[r2SCAN+SOC] MgAuZn2(100) surface (No. 119), d_slab = 10.1 Å (remark: doubtful: it includes the strain energy of another functional's geometry): E_surf = 1.03 J/m2
[GGA-PBEsol] scandium(III) telluride(11-20) surface (No. 148), d_slab = 3.5 Å: E_surf = 0.67 J/m2
[PET-MAD-S 1.6 (machine-learned potential)] ZrTi6Sb6(10-11) surface (No. 191), d_slab = 8.6 Å: E_surf = 1.12 J/m2
[r2SCAN+SOC] SrMgZn2Ge2 (P-3m1), (11-20) surface, 6.4 Å film (remark: doubtful: it includes the strain energy of another functional's geometry): E_surf = 0.83 J/m2
[HSE] ZrNb3N4 (P-6m2), (11-20) surface, 6.0 Å film (remark: doubtful: it includes the strain energy of another functional's geometry): E_surf = 2.67 J/m2
[HSE] Ta2NbRu(110) surface (No. 225), d_slab = 13.5 Å (remark: doubtful: it includes the strain energy of another functional's geometry): E_surf = 2.73 J/m2
[PET-OMAD-S (machine-learned potential)] Ti2GaC(11-20) surface (No. 160), d_slab = 7.6 Å: E_surf = 2.44 J/m2
[PET-OMAD-S (machine-learned potential)] In2Ga3N3As2(010) surface (No. 8), d_slab = 7.2 Å: E_surf = 0.67 J/m2
[r2SCAN+rVV10] Ga2BN2P(100) surface (No. 44), d_slab = 9.6 Å: E_surf = 1.43 J/m2
[HSE] Sc5In4Ga (P4/mmm), (101) surface, 9.4 Å film (remark: doubtful: it includes the strain energy of another functional's geometry): E_surf = 1.34 J/m2
[HSE] W3B2(101) surface (No. 127), d_slab = 7.0 Å (remark: doubtful: it includes the strain energy of another functional's geometry): E_surf = 3.64 J/m2
[DFT-LDA] CaZr5N6(010) surface (No. 12), d_slab = 4.9 Å (remark: doubtful: it includes the strain energy of another functional's geometry): E_surf = 3.74 J/m2